Calculated properties

When the aqueous conversion of [Bi(C6H6O7)(H2O)5]⁺ (distorted dodecahedral, singlet, ligand bound by 1 alcohol OH and 2 carboxyl O, protonated at carboxyl O and coordinated alcohol O) to [Bi(C6H6O7)(H2O)3]⁺ (pentagonal pyramidal, singlet, ligand bound by 1 alcohol OH and 2 carboxyl O, protonated at carboxyl O and coordinated alcohol O) (balanced by liquid water; ligand, in any protonation state: citrate) is calculated with PBE0-D3(BJ)/SMD//B3LYP-D4 with no outer waters (remark: not checked against measurements), the standard Gibbs energy change (ΔG°, 25 °C) is -0.7 kJ/mol.
When the aqueous conversion of [Ta(C5H9NO2)(OH)5] (octahedral, singlet, ligand bound by 1 carboxyl O, protonated at amine N) to [TaO(C5H9NO2)(OH)3(H2O)] (octahedral, singlet, ligand bound by 1 carboxyl O, protonated at amine N) (balanced by liquid water; ligand, in any protonation state: L-prolinate) is calculated with r2SCAN-D4/SMD//B3LYP-D4 with no outer waters (remark: not checked against measurements), the standard Gibbs energy change (ΔG°, 25 °C) is 0.6 kJ/mol.
When the aqueous conversion of [Cu(C8H4O4)(H2O)5] (octahedral, doublet, ligand bound by 1 carboxyl O) to [Cu(C8H4O4)(H2O)3] (square pyramidal, doublet, ligand bound by 2 carboxyl O) (balanced by liquid water; ligand, in any protonation state: phthalate) is calculated with PBE0-D3(BJ)/SMD//B3LYP-D4 with no outer waters (remark: not checked against measurements), the standard Gibbs energy change (ΔG°, 25 °C) is -15.5 kJ/mol.
When the aqueous conversion of [Ga(C3H4N2)3(H2O)3]³⁺ (octahedral, singlet, ligand bound by 3 ring N, protonated at ring N ×3) to [Ga(C3H4N2)3(H2O)2]³⁺ (trigonal bipyramidal, singlet, ligand bound by 3 ring N, protonated at ring N ×3) (balanced by liquid water; ligand, in any protonation state: imidazole) is calculated with ωB97M-V/SMD//B3LYP-D4 with no outer waters (remark: not checked against measurements), the standard Gibbs energy change (ΔG°, 25 °C) is 16.9 kJ/mol.
We ran r2SCAN-D4/SMD//B3LYP-D4 with no outer waters on the aqueous conversion of [Sc(C4H3O6)(H2O)4] (distorted capped trigonal prismatic, singlet, ligand bound by 1 alcohol O and 2 carboxyl O, protonated at alcohol O) to [Sc(C4H4O6)(OH)(H2O)2] (octahedral, singlet, ligand bound by 1 alcohol OH and 2 carboxyl O, protonated at alcohol O and coordinated alcohol O) (balanced by liquid water; ligand, in any protonation state: L-tartrate) (remark: not checked against measurements) and found that its standard Gibbs energy change (ΔG°, 25 °C) is 5.6 kJ/mol.
We ran r2SCAN-D4/SMD//B3LYP-D4 with no outer waters on the aqueous conversion of [La(C4H5O6)(H2O)7]²⁺ (square antiprismatic, singlet, ligand bound by 1 carboxyl O, protonated at alcohol O ×2 and carboxyl O) to [La(C4H5O6)(H2O)6]²⁺ (dodecahedral, singlet, ligand bound by 1 alcohol OH and 1 carboxyl O, protonated at alcohol O, carboxyl O and coordinated alcohol O) (balanced by liquid water; ligand, in any protonation state: L-tartrate) (remark: not checked against measurements) and found that its standard Gibbs energy change (ΔG°, 25 °C) is -5.3 kJ/mol.
We ran LC-ωPBE-D3(BJ)/SMD//B3LYP-D4 with no outer waters on the aqueous conversion of [TeOCl(OH)2(H2O)]⁻ (distorted square pyramidal, singlet) to [TeOCl(OH)2]⁻ (seesaw, singlet) (mass-balanced with liquid-phase water) (remark: not checked against measurements) and found that its standard Gibbs energy change (ΔG°, 25 °C) is -17.9 kJ/mol.
When the aqueous conversion of [Hf(HPO4)(H2PO4)(OH)3(H2O)]²⁻ (distorted octahedral, singlet, ligand bound by 2 phosphoryl O, protonated at phosphoryl O ×3) to [Hf(HPO4)2(OH)2]²⁻ (octahedral, singlet, ligand bound by 4 phosphoryl O, protonated at phosphoryl O ×2) (balanced by liquid water; ligand, in any protonation state: phosphate) is calculated with r2SCAN-D4/SMD//B3LYP-D4 with no outer waters (remark: not checked against measurements), the standard Gibbs energy change (ΔG°, 25 °C) is 8.0 kJ/mol.
We ran PBE0-D3(BJ)/SMD//B3LYP-D4 with no outer waters on the aqueous conversion of [Bi(H2PO4)2(H2O)4]⁺ (distorted pentagonal pyramidal, singlet, ligand bound by 2 phosphoryl O, protonated at phosphoryl O ×4) to [Bi(H2PO4)2(H2O)5]⁺ (pentagonal bipyramidal, singlet, ligand bound by 2 phosphoryl O, protonated at phosphoryl O ×4) (balanced by liquid water; ligand, in any protonation state: phosphate) (remark: not checked against measurements) and found that its standard Gibbs energy change (ΔG°, 25 °C) is 12.4 kJ/mol.
When the aqueous conversion of [Mg(C2H7O7P2)(H2O)4]⁺ (octahedral, singlet, ligand bound by 2 phosphoryl O, protonated at alcohol O and phosphoryl O ×3) to [Mg(C2H7O7P2)(H2O)5]⁺ (octahedral, singlet, ligand bound by 1 phosphoryl O, protonated at alcohol O and phosphoryl O ×3) (balanced by liquid water; ligand, in any protonation state: 1-hydroxyethane-1,1-diphosphonate) is calculated with LC-ωPBE-D3(BJ)/SMD//B3LYP-D4 with no outer waters (remark: not checked against measurements), the standard Gibbs energy change (ΔG°, 25 °C) is 14.6 kJ/mol.
We ran LC-ωPBE-D3(BJ)/SMD//B3LYP-D4 with no outer waters on the aqueous conversion of [WO(C6H4O2)(C6H5O2)2] (distorted octahedral, singlet, ligand bound by 4 phenolic O and 1 phenolic OH, protonated at coordinated phenolic O and phenolic O) to [WO(C6H5O2)3(OH)] (octahedral, singlet, ligand bound by 3 phenolic O and 1 phenolic OH, protonated at coordinated phenolic O and phenolic O ×2) (balanced by liquid water; ligand, in any protonation state: catecholate) (remark: not checked against measurements) and found that its standard Gibbs energy change (ΔG°, 25 °C) is 19.7 kJ/mol.
When the aqueous conversion of [Hf(C6H8N3O2)(OH)3(H2O)] (capped octahedral, singlet, ligand bound by 1 amine N, 1 carboxyl O and 1 ring N, protonated at ring N) to [Hf(C6H8N3O2)(OH)3] (octahedral, singlet, ligand bound by 1 amine N, 1 carboxyl O and 1 ring N, protonated at ring N) (balanced by liquid water; ligand, in any protonation state: L-histidinate) is calculated with r2SCAN-D4/SMD//B3LYP-D4 with no outer waters (remark: not checked against measurements), the standard Gibbs energy change (ΔG°, 25 °C) is -17.5 kJ/mol.
We ran ωB97M-V/SMD//B3LYP-D4 with 12 explicit outer waters and a learned potential's vibrations on the aqueous conversion of [WO2(H2SiO4)(H3SiO4)(OH)(H2O)]²⁻ (octahedral, singlet, ligand bound by 2 O, protonated at O ×5) to [WO2(H2SiO4)(H3SiO4)(OH)]²⁻ (octahedral, singlet, ligand bound by 3 O, protonated at O ×5) (balanced by liquid water; ligand, in any protonation state: silicate) (remark: not checked against measurements; unsure by about 10 kJ/mol) and found that its standard Gibbs energy change (ΔG°, 25 °C) is 14.0 kJ/mol.
When the aqueous conversion of [TiCl3(OH)2(H2O)]²⁻ (distorted octahedral, doublet) to [TiCl3(OH)2]²⁻ (trigonal bipyramidal, doublet) (mass-balanced with liquid-phase water) is calculated with ωB97M-V/SMD//B3LYP-D4 with no outer waters (remark: not checked against measurements), the standard Gibbs energy change (ΔG°, 25 °C) is -9.8 kJ/mol.
When the aqueous conversion of [Ti(NH2OH)(H2O)5]³⁺ (octahedral, doublet, ligand bound by 1 O on N, protonated at amine N) to [Ti(NH2OH)(H2O)6]³⁺ (capped trigonal prismatic, doublet, ligand bound by 1 O on N, protonated at amine N) (balanced by liquid water; ligand, in any protonation state: hydroxylamine) is calculated with r2SCAN-D4/SMD//B3LYP-D4 with no outer waters (remark: not checked against measurements), the standard Gibbs energy change (ΔG°, 25 °C) is 18.5 kJ/mol.
When the aqueous conversion of [Hf(C9H6NO)(OH)3(H2O)] (distorted octahedral, singlet, ligand bound by 1 phenolic O and 1 ring N) to [Hf(C9H6NO)(OH)3(H2O)2] (octahedral, singlet, ligand bound by 1 phenolic O) (balanced by liquid water; ligand, in any protonation state: 8-hydroxyquinolinate) is calculated with ωB97M-V/SMD//B3LYP-D4 with no outer waters (remark: not checked against measurements), the standard Gibbs energy change (ΔG°, 25 °C) is 22.7 kJ/mol.